Task: estimate the PBE result for a (11-20) slab of rhombohedral CoNiPt2Si2 (R3m) (7.7-Å-thick slab).
Answer: mean distance to the nearest neighbour 2.295 Å, distance between the film's outermost nuclei 5.773 Å and shortest distance between two atoms 2.250 Å